We ran r2SCANh on KNaLiAsS4 (I-4) and found that its energy of mixing from KNa2AsS4 and KLi2AsS4 in the I-42m structure is -9.204 meV/atom.